DFT results

r2SCAN gives CaPdCu2Si (Imm2) a formation energy of -0.40 eV per atom.

r2SCAN+U gives orthorhombic Sr₂CoO₄ (strontium cobalt oxide) (Cmce, orthorhombic) a formation energy of -2.28 eV per atom.

r2SCAN gives cubic La-Pt-Al compound La₆Pt₁₃Al₄ (Im3̄m, cubic) a formation energy of -1.20 eV per atom.

r2SCAN gives Sc2TiAlC (P4/mmm) a formation energy of -0.65 eV per atom.